First-principles data

Calculations on a nearest-neighbor Ta(Hf)–La(Hf) pair in monoclinic HfO2 (charge -1, spin 1/2, about C1 symmetry, nucleus: Hf with 7 O at 2.05 to 2.23 Å, 3.39 Å from the atom with the most spin) with PBEsol on HSE06 geometries yield a net spin within the atom's Voronoi cell of 0.012 electrons.

Calculations on vanadium (V, which isn't a vacancy) on Si's site next to interstitial F in 4H-SiC (space group P63mc) (4H polytype, charge -2, spin 1, on the hexagonal site of Si, about Cs symmetry, nucleus: V with 1 F at 1.92 Å and 4 C at 2.03 to 2.09 Å, part of the defect and with the most spin) with DFT-HSE06 yield a net spin within the atom's Voronoi cell of 1.867 electrons, a s-orbital spin population in the atom's PAW sphere of 0.015 electrons, a p-projected spin magnetization within the atom's PAW sphere of 0.010 electrons and an atomic d spin population ρ_d (PAW sphere) of 1.815 electrons.

Calculations on a nearest-neighbor Si(Al)–Mg(Al) pair in w-AlN (charge +1, spin 1/2, about C1 symmetry, nucleus: Si with 4 N at 1.74 to 1.79 Å, part of the defect, 3.78 Å from the atom with the most spin) with DFT-HSE06 yield a net spin within the atom's Voronoi cell of 0.000 electrons.

Calculations on a nearest-neighbor Cr(i)–Au(Si) pair in diamond cubic Si (space group Fd-3m) (charge 0, spin 3/2, about C3v symmetry, nucleus: Si with 4 Si at 2.36 to 2.42 Å and 1 Cr at 2.75 Å, 2.75 Å from the atom with the most spin, mean of 3 alike) with PBEsol on HSE06 geometries (remark: may be spin-contaminated; sensitive to the k-mesh) yield a net spin within the atom's Voronoi cell of 0.052 electrons.

With r²SCAN on HSE06 geometries, we obtain for As on C's site next to Mg on C's site in C (space group Fd-3m) (charge 0, spin 1/2, about C3v symmetry, nucleus: C with 4 C at 1.53 to 1.54 Å, 6.1 Å from the atom with the most spin, mean of 3 alike) a net spin within the atom's Voronoi cell of 0.006 electrons.

Calculations on a nearest-neighbor Y(Zr)–Ta(Zr) pair in monoclinic ZrO2 (space group P2_1/c) (charge -1, spin 1/2, about C1 symmetry, nucleus: Zr with 7 O at 2.07 to 2.26 Å, 3.46 Å from the atom with the most spin) with r²SCAN on HSE06 geometries yield a net spin within the atom's Voronoi cell of 0.021 electrons.

With DD-PBE0 on HSE06 geometries, we obtain for Mg on Ga's site next to interstitial H in zinc-blende GaAs (space group F-43m) (charge -1, spin 1/2, about Cs symmetry, nucleus: Ga with 4 As at 2.46 to 2.57 Å, 4.21 Å from the atom with the most spin) (remark: this charge is never the stable one; not fully relaxed) a net spin within the atom's Voronoi cell of 0.188 electrons.

Calculations on a nearest-neighbor V(Ge)–N(Ge) pair in diamond-cubic Ge (at the measured lattice, charge 0, spin 1/2, about Cs symmetry, nucleus: Ge with 4 Ge at 2.44 to 2.47 Å, 4.17 Å from the atom with the most spin, mean of 2 alike) with DD-PBE0 on HSE06 geometries (remark: probably depends on the cell's size; sensitive to the k-mesh) yield a net spin within the atom's Voronoi cell of 0.035 electrons.

With DD-PBE0 on HSE06 geometries, we obtain for a nearest-neighbor H(i)–Al(Si) pair in HfSiO4 (space group I4_1/amd) (charge +1, spin 1/2, about C1 symmetry, nucleus: Hf with 8 O at 2.05 to 2.31 Å, 2.2 Å from the atom with the most spin) a net spin within the atom's Voronoi cell of -0.009 electrons.